Relaxed structures from a DFT study of the reaction Si-H* + NiCp2 → Si-Ni(C5H5)* + CpH (ligand exchange on a hydrogen-ended surface) on Si(100)-(2×1), with one H on each dimer atom

They can include metastable forms and reference structures, such as a clean host or a free molecule. Learned potentials proposed many of the starting structures, and made any amorphous part.

A slab (C10H34NiSi56, net moment 2 μB), relaxed in r2SCAN+rVV10 with the first 32 atoms held:
101
Lattice="10.8715 0 0 0 10.8715 0 0 0 27.5" pbc="T T F"
H 0.806 0.806 6.005
H 6.239 0.804 6
H 1.912 1.912 6.005
H 7.35 1.914 6
H 3.524 3.524 6.005
H 8.957 3.522 6
H 4.63 4.63 6.005
H 10.068 4.632 6
H 0.804 6.239 6
H 6.242 6.242 6.005
H 7.348 7.348 6.005
H 1.914 7.35 6
H 3.522 8.957 6
H 8.959 8.959 6.005
H 4.632 10.068 6
H 10.066 10.066 6.005
Si 0 0 6.928
Si 5.436 0 6.928
Si 2.718 2.718 6.928
Si 8.154 2.718 6.928
Si 0 5.436 6.928
Si 5.436 5.436 6.928
Si 2.718 8.154 6.928
Si 8.154 8.154 6.928
Si 4.077 1.359 8.287
Si 9.513 1.359 8.287
Si 1.359 4.077 8.287
Si 6.795 4.077 8.287
Si 4.077 6.795 8.287
Si 9.513 6.795 8.287
Si 1.359 9.513 8.287
Si 6.795 9.513 8.287
Si 8.13 0.024 9.644
Si 5.46 2.694 9.644
Si 10.848 2.741 9.643
Si 8.177 5.412 9.643
Si 2.695 5.458 9.644
Si 0.023 8.131 9.644
Si 5.412 8.177 9.643
Si 2.742 10.848 9.643
Si 1.359 1.359 10.916
Si 4.078 4.076 10.918
Si 6.795 6.795 10.916
Si 9.512 9.514 10.918
Si 6.795 1.359 11.086
Si 9.512 4.076 11.084
Si 1.359 6.795 11.084
Si 4.077 9.513 11.084
Si 0.001 0.001 12.232
Si 2.717 2.717 12.232
Si 5.437 5.436 12.232
Si 8.153 8.153 12.232
Si 5.436 0 12.487
Si 8.154 2.718 12.487
Si -0.001 5.435 12.483
Si 2.719 8.154 12.483
Si 9.592 1.283 13.726
Si 3.998 1.434 13.726
Si 1.435 3.999 13.722
Si 6.719 4.156 13.727
Si 4.154 6.719 13.722
Si 9.435 6.87 13.722
Si 6.87 9.433 13.727
Si 1.283 9.59 13.722
Si 2.208 0.505 14.947
Si 0.51 2.213 14.947
Si 4.924 3.23 14.937
Si 3.222 4.931 14.94
Si 7.648 5.945 14.947
Si 5.941 7.644 14.947
Si 10.367 8.658 14.94
Si 8.666 10.36 14.937
H 2.582 0.12 16.34
H 0.136 2.598 16.34
H 5.299 2.853 16.331
H 2.848 5.306 16.336
H 8.034 5.572 16.34
H 5.556 8.018 16.34
H 10.742 8.283 16.336
H 8.29 10.736 16.331
H 5.523 0.087 16.562
H 8.067 2.631 16.56
C 5.518 0.079 17.643
C 8.073 2.639 17.641
H 9.603 1.092 18.146
H 3.99 1.627 18.149
H 6.517 4.161 18.141
H 7.073 9.427 18.141
C 4.708 0.893 18.48
C 8.884 1.826 18.477
C 7.254 3.448 18.475
C 6.337 10.141 18.476
Ni 6.797 1.359 18.835
C 5.028 0.588 19.83
C 8.565 2.131 19.828
C 7.559 3.133 19.826
C 6.035 10.457 19.827
H 4.596 1.051 20.704
H 8.998 1.667 20.701
H 7.092 3.565 20.697
H 6.502 10.024 20.698

A slab (C10H34NiSi56, net moment 2 μB), relaxed in r2SCAN+rVV10 with the first 32 atoms held:
101
Lattice="10.8715 0 0 0 10.8715 0 0 0 27.5" pbc="T T F"
H 0.806 0.806 6.005
H 6.239 0.804 6
H 1.912 1.912 6.005
H 7.35 1.914 6
H 3.524 3.524 6.005
H 8.957 3.522 6
H 4.63 4.63 6.005
H 10.068 4.632 6
H 0.804 6.239 6
H 6.242 6.242 6.005
H 7.348 7.348 6.005
H 1.914 7.35 6
H 3.522 8.957 6
H 8.959 8.959 6.005
H 4.632 10.068 6
H 10.066 10.066 6.005
Si 0 0 6.928
Si 5.436 0 6.928
Si 2.718 2.718 6.928
Si 8.154 2.718 6.928
Si 0 5.436 6.928
Si 5.436 5.436 6.928
Si 2.718 8.154 6.928
Si 8.154 8.154 6.928
Si 4.077 1.359 8.287
Si 9.513 1.359 8.287
Si 1.359 4.077 8.287
Si 6.795 4.077 8.287
Si 4.077 6.795 8.287
Si 9.513 6.795 8.287
Si 1.359 9.513 8.287
Si 6.795 9.513 8.287
Si 8.13 0.024 9.644
Si 5.46 2.694 9.643
Si 10.848 2.741 9.643
Si 8.177 5.412 9.643
Si 2.695 5.459 9.644
Si 0.023 8.131 9.644
Si 5.413 8.177 9.643
Si 2.742 10.848 9.643
Si 1.359 1.359 10.916
Si 4.078 4.076 10.917
Si 6.795 6.794 10.916
Si 9.512 9.513 10.918
Si 6.795 1.359 11.086
Si 9.512 4.076 11.084
Si 1.359 6.795 11.084
Si 4.078 9.513 11.084
Si 0.001 0.001 12.232
Si 2.718 2.717 12.232
Si 5.437 5.435 12.232
Si 8.153 8.153 12.232
Si 5.436 0 12.487
Si 8.154 2.718 12.487
Si -0.001 5.435 12.483
Si 2.718 8.154 12.483
Si 9.592 1.283 13.725
Si 3.998 1.435 13.726
Si 1.435 3.999 13.722
Si 6.719 4.155 13.727
Si 4.154 6.719 13.722
Si 9.435 6.87 13.723
Si 6.87 9.433 13.727
Si 1.284 9.59 13.723
Si 2.209 0.505 14.946
Si 0.51 2.212 14.946
Si 4.924 3.23 14.938
Si 3.222 4.932 14.939
Si 7.648 5.945 14.947
Si 5.941 7.643 14.946
Si 10.367 8.659 14.94
Si 8.666 10.36 14.936
H 2.583 0.122 16.34
H 0.136 2.597 16.339
H 5.299 2.855 16.332
H 2.846 5.307 16.335
H 8.032 5.57 16.34
H 5.554 8.015 16.339
H 10.741 8.285 16.337
H 8.291 10.738 16.329
H 5.513 0.097 16.558
H 8.073 2.633 16.584
C 5.518 0.069 17.639
C 8.082 2.626 17.664
H 9.612 1.07 18.145
H 7.077 9.407 18.096
H 3.996 1.609 18.187
H 6.527 4.141 18.188
C 6.344 10.116 18.45
C 4.716 0.868 18.498
C 8.894 1.8 18.488
C 7.265 3.422 18.511
Ni 6.807 1.327 18.845
C 5.048 0.539 19.839
C 8.578 2.085 19.843
C 6.053 10.407 19.809
C 7.57 3.087 19.857
H 4.623 0.986 20.725
H 9.012 1.61 20.708
H 7.105 3.507 20.736
H 6.528 9.957 20.668

A slab (C10H34NiSi56, net moment 2 μB), relaxed in r2SCAN+rVV10 with the first 32 atoms held:
101
Lattice="10.8715 0 0 0 10.8715 0 0 0 27.5" pbc="T T F"
H 0.806 0.806 6.005
H 6.239 0.804 6
H 1.912 1.912 6.005
H 7.35 1.914 6
H 3.524 3.524 6.005
H 8.957 3.522 6
H 4.63 4.63 6.005
H 10.068 4.632 6
H 0.804 6.239 6
H 6.242 6.242 6.005
H 7.348 7.348 6.005
H 1.914 7.35 6
H 3.522 8.957 6
H 8.959 8.959 6.005
H 4.632 10.068 6
H 10.066 10.066 6.005
Si 0 0 6.928
Si 5.436 0 6.928
Si 2.718 2.718 6.928
Si 8.154 2.718 6.928
Si 0 5.436 6.928
Si 5.436 5.436 6.928
Si 2.718 8.154 6.928
Si 8.154 8.154 6.928
Si 4.077 1.359 8.287
Si 9.513 1.359 8.287
Si 1.359 4.077 8.287
Si 6.795 4.077 8.287
Si 4.077 6.795 8.287
Si 9.513 6.795 8.287
Si 1.359 9.513 8.287
Si 6.795 9.513 8.287
Si 8.129 0.023 9.644
Si 5.458 2.694 9.643
Si 10.848 2.742 9.643
Si 8.176 5.414 9.643
Si 2.694 5.459 9.644
Si 0.022 8.131 9.643
Si 5.413 8.178 9.644
Si 2.743 10.849 9.642
Si 1.362 1.361 10.914
Si 4.075 4.074 10.916
Si 6.795 6.797 10.918
Si 9.511 9.512 10.918
Si 6.792 1.357 11.086
Si 9.511 4.078 11.083
Si 1.357 6.796 11.083
Si 4.079 9.516 11.085
Si 0.003 0.001 12.225
Si 2.719 2.717 12.236
Si 5.435 5.434 12.226
Si 8.152 8.154 12.239
Si 5.435 0.002 12.494
Si 8.151 2.719 12.481
Si 10.869 5.437 12.485
Si 2.718 8.157 12.48
Si 9.592 1.285 13.712
Si 3.998 1.438 13.737
Si 1.433 4.002 13.724
Si 6.712 4.152 13.722
Si 4.151 6.718 13.713
Si 9.435 6.871 13.731
Si 6.872 9.436 13.737
Si 1.285 9.594 13.719
Si 2.203 0.51 14.949
Si 0.502 2.213 14.94
Si 4.922 3.235 14.949
Si 3.221 4.936 14.939
Si 7.642 5.936 14.944
Si 5.935 7.637 14.942
Si 10.373 8.663 14.94
Si 8.674 10.37 14.938
H 2.566 0.134 16.346
H 0.115 2.588 16.333
H 5.294 2.876 16.348
H 2.844 5.322 16.332
H 8.013 5.555 16.34
H 5.541 7.996 16.337
H 10.754 8.294 16.337
H 8.322 10.761 16.332
H 5.671 10.647 16.417
H 8.138 8.125 17.239
C 5.545 0.003 17.466
H 7.089 1.575 17.829
H 3.918 9.476 18.085
C 6.293 0.954 18.211
C 8.004 8.341 18.288
C 4.616 10.257 18.346
H 9.514 9.942 18.664
H 6.342 6.969 18.869
C 8.733 9.299 19.042
Ni 6.633 9.851 19.033
C 7.056 7.728 19.15
C 5.824 0.926 19.551
C 4.789 10.828 19.635
H 6.204 1.521 20.367
C 7.201 8.306 20.44
C 8.237 9.277 20.373
H 4.244 10.557 20.527
H 8.573 9.903 21.185
H 6.613 8.066 21.312

A slab (C10H34NiSi56, net moment 2 μB), relaxed in r2SCAN+rVV10 with the first 32 atoms held:
101
Lattice="10.8715 0 0 0 10.8715 0 0 0 27.5" pbc="T T F"
H 0.806 0.806 6.006
H 6.239 0.804 6
H 1.912 1.912 6.006
H 7.35 1.914 6
H 3.524 3.524 6.006
H 8.957 3.522 6
H 4.63 4.63 6.006
H 10.068 4.632 6
H 0.804 6.239 6
H 6.242 6.242 6.006
H 7.348 7.348 6.006
H 1.914 7.35 6
H 3.522 8.957 6
H 8.959 8.959 6.006
H 4.632 10.068 6
H 10.066 10.066 6.006
Si 0 0 6.928
Si 5.436 0 6.928
Si 2.718 2.718 6.928
Si 8.154 2.718 6.928
Si 0 5.436 6.928
Si 5.436 5.436 6.928
Si 2.718 8.154 6.928
Si 8.154 8.154 6.928
Si 4.077 1.359 8.287
Si 9.513 1.359 8.287
Si 1.359 4.077 8.287
Si 6.795 4.077 8.287
Si 4.077 6.795 8.287
Si 9.513 6.795 8.287
Si 1.359 9.513 8.287
Si 6.795 9.513 8.287
Si 8.13 0.024 9.644
Si 5.46 2.694 9.644
Si 10.848 2.741 9.643
Si 8.177 5.412 9.643
Si 2.695 5.459 9.644
Si 0.023 8.131 9.644
Si 5.413 8.178 9.643
Si 2.742 10.848 9.643
Si 1.359 1.359 10.916
Si 4.078 4.076 10.918
Si 6.795 6.795 10.916
Si 9.512 9.514 10.918
Si 6.795 1.359 11.086
Si 9.512 4.076 11.084
Si 1.359 6.795 11.084
Si 4.078 9.513 11.084
Si 0.001 0.001 12.232
Si 2.718 2.717 12.232
Si 5.437 5.436 12.232
Si 8.153 8.153 12.232
Si 5.436 0 12.487
Si 8.154 2.718 12.487
Si -0.001 5.435 12.484
Si 2.719 8.155 12.484
Si 9.592 1.283 13.727
Si 3.998 1.435 13.727
Si 1.435 4 13.723
Si 6.719 4.156 13.726
Si 4.154 6.719 13.723
Si 9.435 6.87 13.723
Si 6.87 9.433 13.727
Si 1.284 9.59 13.723
Si 2.208 0.505 14.947
Si 0.51 2.213 14.947
Si 4.924 3.23 14.938
Si 3.222 4.932 14.94
Si 7.649 5.945 14.947
Si 5.941 7.644 14.947
Si 10.368 8.658 14.94
Si 8.666 10.359 14.937
H 2.582 0.121 16.34
H 0.135 2.598 16.34
H 5.299 2.855 16.331
H 2.848 5.307 16.336
H 8.033 5.571 16.34
H 5.556 8.018 16.34
H 10.742 8.283 16.336
H 8.29 10.735 16.331
H 5.52 0.087 16.565
H 8.062 2.628 16.565
C 5.514 0.081 17.646
C 8.07 2.635 17.646
H 9.598 1.083 18.145
H 3.992 1.636 18.15
H 7.065 9.424 18.147
H 6.516 4.157 18.152
C 4.706 0.898 18.482
C 8.881 1.818 18.48
C 7.254 3.443 18.484
C 6.331 10.142 18.48
Ni 6.796 1.355 18.839
C 5.025 0.594 19.832
C 8.565 2.12 19.832
C 7.56 3.125 19.833
C 6.029 10.461 19.832
H 4.596 1.062 20.705
H 8.998 1.653 20.703
H 7.093 3.554 20.707
H 6.495 10.028 20.704

A slab (C5H28NiSi56, net moment 2 μB), relaxed in r2SCAN+rVV10 with the first 32 atoms held:
90
Lattice="10.8715 0 0 0 10.8715 0 0 0 27.5" pbc="T T F"
H 0.806 0.806 6.005
H 6.239 0.804 6
H 1.912 1.912 6.005
H 7.35 1.914 6
H 3.524 3.524 6.005
H 8.957 3.522 6
H 4.63 4.63 6.005
H 10.068 4.632 6
H 0.804 6.239 6
H 6.242 6.242 6.005
H 7.348 7.348 6.005
H 1.914 7.35 6
H 3.522 8.957 6
H 8.959 8.959 6.005
H 4.632 10.068 6
H 10.066 10.066 6.005
Si 0 0 6.928
Si 5.436 0 6.928
Si 2.718 2.718 6.928
Si 8.154 2.718 6.928
Si 0 5.436 6.928
Si 5.436 5.436 6.928
Si 2.718 8.154 6.928
Si 8.154 8.154 6.928
Si 4.077 1.359 8.287
Si 9.513 1.359 8.287
Si 1.359 4.077 8.287
Si 6.795 4.077 8.287
Si 4.077 6.795 8.287
Si 9.513 6.795 8.287
Si 1.359 9.513 8.287
Si 6.795 9.513 8.287
Si 8.13 0.024 9.644
Si 5.458 2.696 9.642
Si 10.849 2.742 9.645
Si 8.178 5.411 9.642
Si 2.694 5.46 9.645
Si 0.023 8.131 9.642
Si 5.412 8.176 9.645
Si 2.744 10.847 9.642
Si 1.364 1.359 10.914
Si 4.077 4.077 10.918
Si 6.795 6.791 10.915
Si 9.513 9.512 10.915
Si 6.792 1.362 11.083
Si 9.513 4.079 11.086
Si 1.357 6.797 11.086
Si 4.075 9.512 11.087
Si 0.004 -0.001 12.225
Si 2.718 2.719 12.234
Si 5.436 5.435 12.235
Si 8.155 8.151 12.227
Si 5.437 -0.001 12.484
Si 8.155 2.716 12.484
Si 10.868 5.442 12.489
Si 2.712 8.157 12.49
Si 9.578 1.264 13.711
Si 3.999 1.433 13.727
Si 1.432 4.001 13.725
Si 6.721 4.153 13.728
Si 4.153 6.722 13.725
Si 9.434 6.884 13.732
Si 6.889 9.448 13.713
Si 1.27 9.591 13.732
Si 2.201 0.513 14.942
Si 0.49 2.21 14.929
Si 4.927 3.226 14.941
Si 3.224 4.931 14.942
Si 7.641 5.952 14.943
Si 5.944 7.664 14.931
Si 10.338 8.687 14.958
Si 8.633 10.393 15.005
H 2.577 0.141 16.341
H 0.112 2.587 16.327
H 5.299 2.851 16.341
H 2.85 5.304 16.34
H 8.013 5.576 16.342
H 5.564 8.04 16.328
H 10.745 8.281 16.338
Ni 7.77 0.476 16.842
H 5.364 0.761 18.361
H 7.137 2.777 18.432
C 6.432 0.662 18.482
C 7.368 1.726 18.513
C 8.671 1.161 18.634
H 6.723 9.317 18.555
C 7.151 10.307 18.58
H 9.6 1.709 18.656
H 9.343 9.906 18.744
C 8.535 10.618 18.687

A slab (C5H28NiSi56, net moment 2 μB), relaxed in r2SCAN+rVV10 with the first 32 atoms held:
90
Lattice="10.8715 0 0 0 10.8715 0 0 0 27.5" pbc="T T F"
H 0.806 0.806 6.005
H 6.239 0.804 6
H 1.912 1.912 6.005
H 7.35 1.914 6
H 3.524 3.524 6.005
H 8.957 3.522 6
H 4.63 4.63 6.005
H 10.068 4.632 6
H 0.804 6.239 6
H 6.242 6.242 6.005
H 7.348 7.348 6.005
H 1.914 7.35 6
H 3.522 8.957 6
H 8.959 8.959 6.005
H 4.632 10.068 6
H 10.066 10.066 6.005
Si 0 0 6.928
Si 5.436 0 6.928
Si 2.718 2.718 6.928
Si 8.154 2.718 6.928
Si 0 5.436 6.928
Si 5.436 5.436 6.928
Si 2.718 8.154 6.928
Si 8.154 8.154 6.928
Si 4.077 1.359 8.287
Si 9.513 1.359 8.287
Si 1.359 4.077 8.287
Si 6.795 4.077 8.287
Si 4.077 6.795 8.287
Si 9.513 6.795 8.287
Si 1.359 9.513 8.287
Si 6.795 9.513 8.287
Si 8.13 0.024 9.644
Si 5.458 2.696 9.643
Si 10.849 2.742 9.645
Si 8.178 5.411 9.642
Si 2.694 5.46 9.645
Si 0.023 8.13 9.642
Si 5.412 8.176 9.645
Si 2.743 10.847 9.642
Si 1.363 1.359 10.914
Si 4.077 4.077 10.919
Si 6.795 6.79 10.915
Si 9.513 9.512 10.915
Si 6.792 1.362 11.083
Si 9.513 4.079 11.086
Si 1.357 6.796 11.086
Si 4.075 9.512 11.086
Si 2.718 2.719 12.234
Si 5.436 5.435 12.235
Si 8.154 8.151 12.226
Si 0.003 10.87 12.225
Si 8.155 2.717 12.484
Si 10.869 5.442 12.49
Si 2.712 8.156 12.49
Si 5.437 10.87 12.483
Si 9.579 1.266 13.711
Si 3.999 1.432 13.726
Si 1.433 4.001 13.726
Si 6.721 4.154 13.728
Si 4.153 6.721 13.726
Si 9.434 6.883 13.732
Si 6.888 9.448 13.712
Si 1.27 9.59 13.732
Si 2.202 0.512 14.941
Si 0.491 2.209 14.93
Si 4.928 3.224 14.941
Si 3.225 4.929 14.943
Si 7.641 5.952 14.943
Si 5.944 7.664 14.932
Si 10.336 8.688 14.956
Si 8.632 10.395 15.003
H 2.578 0.14 16.34
H 0.112 2.584 16.329
H 5.302 2.843 16.339
H 2.851 5.303 16.341
H 8.013 5.578 16.342
H 5.566 8.044 16.329
H 10.741 8.283 16.338
Ni 7.777 0.403 16.88
H 5.416 0.09 18.458
H 7.252 8.997 18.522
C 6.483 0.224 18.554
C 7.162 1.469 18.615
H 6.704 2.445 18.594
C 7.454 10.055 18.582
C 8.559 1.199 18.684
H 9.347 1.937 18.709
H 9.686 10.143 18.681
C 8.74 10.661 18.672

A slab (C5H28NiSi56), relaxed in r2SCAN+rVV10 with the first 32 atoms held:
90
Lattice="10.8715 0 0 0 10.8715 0 0 0 27.5" pbc="T T F"
H 0.806 0.806 6.006
H 6.239 0.804 6
H 1.912 1.912 6.006
H 7.35 1.914 6
H 3.524 3.524 6.006
H 8.957 3.522 6
H 4.63 4.63 6.006
H 10.068 4.632 6
H 0.804 6.239 6
H 6.242 6.242 6.006
H 7.348 7.348 6.006
H 1.914 7.35 6
H 3.522 8.957 6
H 8.959 8.959 6.006
H 4.632 10.068 6
H 10.066 10.066 6.006
Si 0 0 6.928
Si 5.436 0 6.928
Si 2.718 2.718 6.928
Si 8.154 2.718 6.928
Si 0 5.436 6.928
Si 5.436 5.436 6.928
Si 2.718 8.154 6.928
Si 8.154 8.154 6.928
Si 4.077 1.359 8.287
Si 9.513 1.359 8.287
Si 1.359 4.077 8.287
Si 6.795 4.077 8.287
Si 4.077 6.795 8.287
Si 9.513 6.795 8.287
Si 1.359 9.513 8.287
Si 6.795 9.513 8.287
Si 8.135 0.013 9.647
Si 5.456 2.707 9.638
Si 10.851 2.735 9.641
Si 8.185 5.403 9.636
Si 2.697 5.461 9.643
Si 5.42 8.175 9.639
Si 2.728 10.855 9.64
Si 0.014 8.14 9.663
Si 1.341 1.351 10.934
Si 4.073 4.079 10.925
Si 6.795 6.772 10.902
Si 9.473 9.492 10.965
Si 6.8 1.371 11.058
Si 9.521 4.068 11.078
Si 1.382 6.806 11.089
Si 4.076 9.525 11.056
Si 2.711 2.719 12.233
Si 5.445 5.439 12.232
Si 8.11 8.098 12.283
Si 10.848 10.861 12.267
Si 5.407 0.046 12.433
Si 8.161 2.701 12.477
Si 0.019 5.428 12.461
Si 2.775 8.16 12.486
Si 4.002 1.454 13.731
Si 1.467 4.036 13.721
Si 6.737 4.142 13.701
Si 4.272 6.793 13.747
Si 9.46 6.825 13.721
Si 6.844 9.519 13.659
Si 1.323 9.584 13.712
Si 9.592 1.314 13.782
Si 8.724 10.252 14.757
Si 2.208 0.519 14.938
Si 4.929 3.267 14.92
Si 3.263 5 14.91
Si 10.426 8.612 14.904
Si 0.537 2.255 14.956
Si 7.721 5.86 14.959
Si 6.041 7.537 15.217
Ni 6.863 9.609 15.905
H 2.569 0.135 16.338
H 5.299 2.936 16.329
H 2.879 5.341 16.314
H 8.158 5.395 16.312
H 10.744 8.284 16.327
H 0.184 2.623 16.361
H 5.386 7.115 16.504
H 4.84 0.72 16.678
H 7.429 1.443 16.742
C 5.659 0.125 17.047
C 7.021 0.496 17.061
C 5.562 9.682 17.569
H 4.649 9.117 17.681
C 7.774 10.279 17.652
H 8.834 10.284 17.853
C 6.865 9.248 17.972
H 7.108 8.297 18.419

A slab (C5H28NiSi56), relaxed in r2SCAN+rVV10 with the first 32 atoms held:
90
Lattice="10.8715 0 0 0 10.8715 0 0 0 27.5" pbc="T T F"
H 0.806 0.806 6.005
H 6.239 0.804 6
H 1.912 1.912 6.005
H 7.35 1.914 6
H 3.524 3.524 6.005
H 8.957 3.522 6
H 4.63 4.63 6.005
H 10.068 4.632 6
H 0.804 6.239 6
H 6.242 6.242 6.005
H 7.348 7.348 6.005
H 1.914 7.35 6
H 3.522 8.957 6
H 8.959 8.959 6.005
H 4.632 10.068 6
H 10.066 10.066 6.005
Si 0 0 6.928
Si 5.436 0 6.928
Si 2.718 2.718 6.928
Si 8.154 2.718 6.928
Si 0 5.436 6.928
Si 5.436 5.436 6.928
Si 2.718 8.154 6.928
Si 8.154 8.154 6.928
Si 4.077 1.359 8.287
Si 9.513 1.359 8.287
Si 1.359 4.077 8.287
Si 6.795 4.077 8.287
Si 4.077 6.795 8.287
Si 9.513 6.795 8.287
Si 1.359 9.513 8.287
Si 6.795 9.513 8.287
Si 8.134 0.013 9.647
Si 5.456 2.706 9.638
Si 10.851 2.735 9.641
Si 8.185 5.403 9.636
Si 2.697 5.46 9.643
Si 5.419 8.175 9.639
Si 2.728 10.854 9.639
Si 0.014 8.139 9.663
Si 1.341 1.351 10.933
Si 4.074 4.079 10.925
Si 6.795 6.773 10.902
Si 9.474 9.492 10.964
Si 6.8 1.37 11.058
Si 9.521 4.067 11.078
Si 1.381 6.805 11.088
Si 4.076 9.524 11.056
Si 2.711 2.719 12.233
Si 5.446 5.438 12.232
Si 8.11 8.099 12.283
Si 10.85 10.861 12.266
Si 5.407 0.045 12.433
Si 8.161 2.701 12.478
Si 0.019 5.427 12.46
Si 2.775 8.159 12.484
Si 4.001 1.453 13.731
Si 1.466 4.035 13.721
Si 6.736 4.141 13.703
Si 4.272 6.792 13.747
Si 9.46 6.824 13.721
Si 6.843 9.517 13.663
Si 1.324 9.582 13.711
Si 9.593 1.313 13.781
Si 8.727 10.249 14.756
Si 2.208 0.518 14.938
Si 4.928 3.266 14.921
Si 3.263 4.999 14.91
Si 10.428 8.61 14.904
Si 0.537 2.253 14.956
Si 7.719 5.862 14.96
Si 6.043 7.544 15.212
Ni 6.868 9.616 15.907
H 2.568 0.133 16.338
H 5.296 2.935 16.33
H 2.88 5.34 16.315
H 8.155 5.401 16.315
H 10.746 8.282 16.327
H 0.183 2.621 16.361
H 5.386 7.134 16.5
H 4.828 0.703 16.697
H 7.407 1.465 16.712
C 7.017 0.516 17.048
C 5.661 0.125 17.058
C 5.593 9.684 17.593
C 7.796 10.315 17.634
H 4.691 9.107 17.725
H 8.858 10.339 17.822
C 6.908 9.273 17.979
H 7.173 8.331 18.432
